gaseous RhF(CO)3⁻, doublet, anion of: tricarbonylfluororhodium
functional: ωB97X-D3(BJ)
R_Rh–F: 2.082 Å
shortest center-to-ligand Rh-C distance: 1.840 Å
longest Rh(center)–C(ligand) distance: 1.932 Å
minimum C-Rh-C angle: 93 °
largest carbon–rhodium–carbon bond angle: 150 °
narrowest C–Rh–F angle: 92 °